Calculated properties

Calculations on Zr2Co2Cu [C2/c] with HISS yield a theoretical bandgap energy of 0.00 eV.
With BEEF-vdW, we obtain for Y2Pt4PbGa [P312] (remark: doubtful: it includes the strain energy of another functional's geometry) an energy relative to the ordered P-3m1 structure of -16.55 meV/atom.
Calculations on V4Si2CN [P-3m1] with MACE-MPA-0 (machine-learned potential) yield a lowest optical phonon frequency at Γ (imaginary shown as negative) of 94.53 cm⁻¹.
Calculations on W3MoO12 [I4mm] with TASK yield an optical absorption threshold at 10 per micron of 2.453 eV, a spectral reflectance at 589 nm of 23.19 %, a n(589 nm) of 2.853, a n(193 nm) of 1.277 and a k (193 nm) of 1.126.
Calculations on Ce2Ru2Al2C [C2/m] (-0.5% uniaxial strain along [100]) with SevenNet-0 (machine-learned potential) yield a volume per atom of 18.8 Å³/atom.
Calculations on C7Br5N [Pc] with r2SCAN+rVV10 (remark: doubtful) yield a hole effective mass mh* harmonically averaged over directions of 1.882 mₑ.
With rVV10, we obtain for C6H8Al2O4 [P-1] (+1% uniaxial strain along [001]) a theoretical smallest direct gap of 3.384 eV.
Calculations on Pb2HgSeTe2 [I4/mmm] with r²SCAN yield a volume per atom of 32.2 Å³/atom.
Calculations on VReFe4 [F-43m] (-1% biaxial strain in the (001) plane) with PBEsol+DMFT yield a maximum dynamically screened moment of a d shell in the paramagnetic state of 0.615 Bohr magnetons, a largest instantaneous d-shell magnetic moment of 1.893 Bohr magnetons and a mass enhancement factor of 1.711.
Calculations on niobium diarsenide [C2/m] (+2.4% biaxial strain in the (001) plane, other dimensions held) with PBEsol yield a total energy per atom referenced to zero strain of 20.41 meV/atom and a mean in-plane stress (negative in compression) of 7.404 GPa.
Calculations on BaRuPtO6 [P-31c] with PBEsol yield a volume per atom of 14.8 Å³/atom.
With vdW-DF3-opt2, we obtain for PbHgSe2 [Amm2] (at 4 GPa) a theoretical bandgap energy of 0.00 eV.
With r²SCAN, we obtain for TlPbIBr2 [Cmc2_1] a volume per atom of 37.5 Å³/atom.
Calculations on HfO3 [Cmcm] (+0.5% biaxial strain in the (010) plane) with rev-vdW-DF2 yield a volume per atom of 11.8 Å³/atom.
With optB88-vdW, we obtain for La7YO12 [Pm] a theoretical smallest direct gap of 2.738 eV.
With PBEsol, we obtain for CaSiOSe2 [P212121] a volume per atom of 21.4 Å³/atom.
Calculations on Zr4Ti2MoBi [Amm2] with PBEsol yield a formation energy from the elements of -0.06 eV atom⁻¹.
With rev-vdW-DF2, we obtain for Te2PtS6 [C2/m] (+1.5% uniaxial strain along [010]) a total energy per atom referenced to zero strain of 1.536 meV/atom and a uniaxial normal stress (compression negative) of 1.433 GPa.
With PET-OMat-S (machine-learned potential), we obtain for In6Al2O [Fm-3m] (on the lattice of Sc6Al2O) a Hill-averaged shear modulus GH of 4.14 GPa, a Hill Young's modulus EH of 12.24 GPa, a c11 of 100.8 GPa, a c12 of 97.69 GPa, a c44 of 7.72 GPa and a Hill-averaged Poisson ratio of 0.479.
With PBEsol, we obtain for HfIrIn5 [P4/mmm] a volume per atom of 21.3 Å³/atom.
With r²SCAN, we obtain for Zr2CoNi [Amm2] (-3% uniaxial strain along [001]) a D(E) averaged from about 0.2 eV below to about 0.2 eV above EF of 0.803 states/eV per atom, a mean carrier speed at the Fermi energy of 3.163 10⁵ m/s, a total energy per atom referenced to zero strain of 3.080 meV/atom and a uniaxial normal stress (compression negative) of -1.899 GPa.
Calculations on Ta2Au3 [I4/mmm] (+1% uniaxial strain along [100]) with AM05 yield a D(E) averaged from about 0.2 eV below to about 0.2 eV above EF of 0.602 states/eV per atom.
Calculations on LaAu4Ga3 [P4/mmm] with r2SCAN+rVV10 yield a D(E) averaged from about 0.2 eV below to about 0.2 eV above EF of 0.450 states/eV per atom.
Calculations on CaBiO2Br [C2/m] with MACE-MPA-0 (machine-learned potential) yield a formation energy from the elements of -1.96 eV atom⁻¹.
Calculations on CaCdGa3 [I-4m2] with PET-MAD-S 1.6 (machine-learned potential) yield a Hill-averaged shear modulus GH of 28.55 GPa, a Hill Young's modulus EH of 73.02 GPa, a c11 of 90.67 GPa, a c12 of 33.03 GPa, a c13 of 34.20 GPa and a c33 of 113.8 GPa.
Calculations on B1 yttrium(III) nitride (+1.5% uniaxial strain along [001], other dimensions held) with GW (G₀W₀@HSE06) yield a theoretical bandgap energy of 1.14 eV. In experiments on unstrained YN (Fm-3m), the band gap is 1.5 eV.
Calculations on hcp lutecium with vdW-DF2 yield a lowest optical phonon frequency at Γ (imaginary shown as negative) of 67.63 cm⁻¹.
With PET-OMat-S (machine-learned potential), we obtain for Cu5CoAl4 [P4/mmm] (remark: without LO-TO splitting) a highest-frequency Γ mode without LO–TO splitting of 325 cm⁻¹.
With rev-vdW-DF2, we obtain for HfTi2Te6 [P-31m] (-2.4% biaxial strain in the (0001) plane) a mean in-plane stress (negative in compression) of -2.168 GPa.
With r²SCAN, we obtain for NbCo2Ag [Pm-3m] a formation energy from the elements of 0.25 eV atom⁻¹.
Calculations on IrPd3 [Pm-3m] with PBEsol yield a theoretical bandgap energy of 0.00 eV.
Calculations on TaNb2Si3Ge3 [C2] with SevenNet-l3i5 (machine-learned potential) yield a bulk elastic modulus of 148 GPa.